Computed values

formula	space group	theory	remark	relative energy vs. the Pmmn polymorph [meV/atom]
MgZnO2	P3m1	PBEsol	-	3.28
MoNi₃	Pmmm, orthorhombic	LDA	doubtful: it includes the strain energy of another functional's geometry	101.0
Au₃Cu	P2₁/m, monoclinic	HSE12s	doubtful: it includes the strain energy of another functional's geometry	-5.54
Au₂InSn	R3̄m, rhombohedral	LDA	doubtful: it includes the strain energy of another functional's geometry	93.07
PtCu	Pm3̄m, cubic	RPA@r2SCAN	-	15.63